HSE06 on r2SCAN geometries gives an O atom (bonded to 2 Ga and 1 Zn; 2.74 Å from the defect) at an O vacancy holding one H (charge -1; as H on metal; the missing O was bonded to 1 In, 1 Ga and 1 Zn; nearest metals Zn at 1.5 Å, Ga at 2.0 Å, In at 2.8 Å, In at 3.2 Å and Ga at 3.3 Å) in amorphous InGaZnO4 (cooled at 270 K/ps) (remark: such values missed their lab check; a learned potential made the glass; it may ionize in a larger cell; metals trap two of the electrons, and in HSE06 such forms are almost never as stable as charge +1) a ¹⁷O quadrupolar coupling constant C_Q of 6.06 MHz.

r2SCAN+rVV10 gives the point defect N_i in 2H-MoS2 (space group P63/mmc) a Bader charge of the N atom in charge state 0 of -1.39 e and a Bader charge of the N atom in charge state -1 of -1.37 e.

HSE06 on r2SCAN+rVV10 geometries gives Hf0.5Zr0.5O2 (polar orthorhombic, No. 29) doped with Lu and Ta on 6.25% and 6.25% of the cation sites respectively (cell relaxed to zero stress, single Hf14Zr14Lu2Ta2O64 SQS, all units switched together through Pbcm, oxygen penetrating the cation planes) (remark: not checked against measurements) an energy barrier for polarization reversal of 177.6 meV per formula unit.

transition-state theory on r2SCAN+rVV10 predicts that the reaction Ge-H* + SiH3Cl → Ge-SiH2Cl* + H2 on Ge(100) (2×1) reconstructed surface with every dimer atom capped by one H (cell footprint 1.28 nm², gas pressure set to 10 Pa) (remark: this method missed its lab check on sticking probabilities; with estimated vibrations) has a log10 of the prefactor of the reaction from the adsorbed state in s⁻¹ at 250 °C of 12.1 and a log k (base 10, k in s⁻¹) for the surface reaction from the adsorbed state at 250 °C of -5.6.